First-principles data

compound  symmetry  system  method  remark  result
SnSiGe2  P3m1  -  LDA  -  density of states within about 0.4 eV of the Fermi level 0.126 states/eV per atom
inverse Heusler Mn2CoSb  -  neutral antisite Sb on the Co sublattice, 32-atom host supercell  PBEsol  doubtful  density of states within about 0.4 eV of the Fermi level 0.749 states/eV per atom; spin polarisation near the Fermi level 59.43 %; net spin moment of the cell 34 μB; largest spin moment on one atom 3.037 μB
WRhPtNi  I-4m2  -  PBEsol  -  bulk modulus 307 GPa
Al2SbBi (110)  I-42d  d_slab = 4.4 Å  vdW-DF2  -  electron affinity 3.41 eV
BaAg2Ge2 (100)  I4/mmm  d_slab = 9.1 Å  HSE06  -  density of states within about 0.2 eV of the Fermi level 0.356 states/eV per atom
Ta2ZnBr2Cl4  C2/m  -  rev-vdW-DF2  -  volume 21.7 Å³/atom
AgIn2SbSe2  I-4m2  -  HSE12s  -  calculated band gap 0.28 eV
Zr4InN3  P63/mmc  neutral Zr vacancy defect (3-fold site), pure-element reservoirs, 48-atom supercell  BEEF-vdW  doubtful: it includes the strain energy of another functional's geometry  formation energy 2.92 eV
La3Pt2CuIn3  P-62m  (10-10) surface, 6.7 Å film  AM05  doubtful  density of states within about 0.2 eV of the Fermi level 0.633 states/eV per atom
Ti6CN2  P42/mnm  -  PBEsol  -  lowest optical phonon at the zone centre (negative if imaginary) 96.90 cm⁻¹
Zr2Pd3Te10  P-1  neutral Te vacancy defect (site 3 of 5), pure-element reservoirs, 30-atom supercell  rev-vdW-DF2  doubtful: it includes the strain energy of another functional's geometry  formation energy 0.49 eV
LaPbSbO6 (11-20)  P312  d_slab = 8.2 Å  HISS  -  calculated smallest direct gap 3.814 eV